Calculations on AgPdGa [P-6m2] (fixed MgPdGa cell) with r2SCAN yield a resistivity–mean free path product in the basal plane of 8.619 10⁻¹⁶ Ω m² and a bulk resistivity × MFP, c direction of 11.73 10⁻¹⁶ Ω m².